| compound | space group | system | theory | calculated largest energy gap near the Fermi level [eV] | calculated E_gap (HOMO-LUMO) [eV] | pair binding energy (negative = bound) [eV] |
|---|---|---|---|---|---|---|
| Mg7CdGe4O16 | C222_1 | intermediate pair | DFT-HSE06 | 4.486 | 4.486 | -0.176 |